## Ba8As4OH2 (I4/mmm), ε_[001] = +1%, uniaxial
DFT (PBEsol) results
mean transverse strain ε_trans: -0.192 %